Computed values

Crystal  Symmetry  Case  Method  Remark  Result  experimental value
Ca1 O6 V2  C2/m  tantalum substituting for calcium (Ta_Ca), 25% Ta  hybrid DFT (HSE06)  doubtful: the run may have ended in a false, metastable or unconverged electronic or spin state  calculated largest gap near EF 2.103 eV; calculated ε(lowest unoccupied) − ε(highest occupied) 0.000 eV; largest atomic spin magnetic moment 0.793 μB  -
In2Ga2PSb3  P3m1  neutral P interstitial, 32-atom cell, from the pure elements  r2SCAN+rVV10  doubtful  energy of formation 2.27 eV  -
Ag1 In1 La1 Sr1  -  film, in (110) orientation,, about 8 Å thick, with Ga for the outermost In  HISS+SOC  -  calculated band gap 0.00 eV  -
Al1 Au4 Y5  P4/mmm  -  hybrid DFT (HSE06)  -  electronic DOS in a window of about ±0.2 eV centered on the Fermi energy 0.447 states/eV per atom  -
In8 S2 Se5 Te1  Pm  -  DFT-LDA  doubtful: it includes the strain energy of another functional's geometry  heat of formation -0.49 eV/atom  -
Ca2SiO4  C2/c  -  hybrid DFT (HSE06)  -  cell length a 5.755 Å; cell parameter along the b axis 11.07 Å; cell parameter along the c axis 6.582 Å; mass density 2.994 g/cm^3; average nearest-neighbour interatomic distance 1.829 Å; β angle of the conventional unit cell 114.3 deg  Ca2SiO4 (phase not stated): density = 2.97 g/cm³ (293 K, approximate)
L12 ScAl3  -  neutral aluminum vacancy (V_Al), 32-atom cell, Sc-rich  DFT (r2SCAN)  -  energy of formation 0.95 eV  -
Mo1 Ta2 Zn1  P4/mmm  indium substituting for zinc (In_Zn), 1 in 8  r2SCAN+D3(BJ)-ATM+SOC  doubtful: it includes the strain energy of another functional's geometry  substitution energy 0.53 eV  -
Fe3 Mn1 Ni3 Pt1  Imm2  -  HISS  -  electronic DOS in a window of about ±0.2 eV centered on the Fermi energy 0.287 states/eV per atom; spin polarization P close to the Fermi level -30.48 %; largest atomic spin magnetic moment 4.091 μB  -
Ba4 Ni1 O8 Sb1  P2/m  -  CAM-B3LYP  doubtful  calculated largest gap near EF 4.497 eV  -
Ge5 Si4 Sn7  P1  neutral tin on the germanium site (Sn_Ge) (next to 1 Ge and 3 Sn), 32-atom cell, from the pure elements  PET-MAD-S 1.6+D3(BJ) (machine-learned potential)  -  energy of formation 0.16 eV  -
B1 Be2 F2 Fr1 O3  R32  neutral oxygen vacancy (V_O), 36-atom cell, from the pure elements  DFT (PBEsol)  doubtful: the cell isn't fully relaxed  energy of formation 7.03 eV  -
Bi2 Ga1 In1  I-42d  -  hybrid DFT (HSE06)  -  calculated band gap 0.00 eV  -
Ru4PdSi5  P4/mmm  (110) surface, 8.2 Å film  hybrid DFT (HSE06)  -  electronic DOS in a window of about ±0.2 eV centered on the Fermi energy 0.304 states/eV per atom  -
La2 O6 Sn1 Sr1  P21/c  (001) facet, 9.0 Å film  N12  -  electron affinity 2.73 eV  -
Ca3 Cu2 Mg2 P4  P-3m1  -  TASK  -  calculated largest gap near EF 0.924 eV; calculated ε(lowest unoccupied) − ε(highest occupied) 0.924 eV  -